First-principles data

RPBE on r²SCAN geometries gives substitutional Ta on the W site in amorphous W$_{2}$N (mean over sites) (remark: not checked against measurements; a learned potential made the glass; some hops don't start from their lowest state; sites were chosen for an easy hop of the host's atom) a migration barrier into a neighboring W vacancy of 1.21 eV.

PBEsol on r²SCAN geometries predicts that substitutional Ta on the W site in amorphous W$_{4}$N (mean over sites) (remark: not checked against measurements; a learned potential made the glass; sites were chosen for an easy hop of the host's atom) has a migration barrier into a neighboring W vacancy of 0.51 eV.

r2SCAN meta-GGA predicts that substitutional K on the W site in amorphous WN (mean over sites) (remark: not checked against measurements; a learned potential made the glass; only 1 site gave a value; sites were chosen for an easy hop of the host's atom) has a migration barrier into a neighboring W vacancy of 0.31 eV and a vacancy-mechanism activation energy referenced to W self-diffusion, ΔE$_{m}$ − E$_{b}$ with E$_{b}$ positive for attraction of -0.78 eV.

r2SCAN meta-GGA predicts that substitutional Y on the W site in amorphous WN (mean over sites) (remark: not checked against measurements; a learned potential made the glass; only 2 sites gave a value; sites were chosen for an easy hop of the host's atom) has a migration barrier into a neighboring W vacancy of 0.28 eV and a vacancy-mechanism activation energy referenced to W self-diffusion, ΔE$_{m}$ − E$_{b}$ with E$_{b}$ positive for attraction of -1.18 eV.